DFT results

compound, symmetry, case, functional, remark, ²⁹Si isotropic hyperfine coupling constant [MHz], ²⁹Si dipolar hyperfine coupling T (A∥ = a_iso + 2T) [MHz]
diamond cubic Si, Fd-3m, "vacancy of Si next to a vacancy of Si, charge +1, spin 1/2, about C2h symmetry, nucleus: Si with 4 Si at 2.35 to 2.37 Å, 5.91 Å from the atom with the most spin, mean of 4 alike", PBEsol on HSE06 geometries, the ground state is unsure; not the lowest state that a search found; the isotropic part lacks core polarization, -6.88, -1.28
4H-SiC, "P6_3mc, No. 186", "interstitial H atom (H_{i}), 4H polytype, charge 0, spin 1/2, about C3v symmetry, nucleus: Si with 4 C at 1.88 to 1.90 Å, 3.65 Å from the atom with the most spin, mean of 3 alike", PBEsol on HSE06 geometries, this charge is never the stable one; the isotropic part lacks core polarization, -11.0, -0.68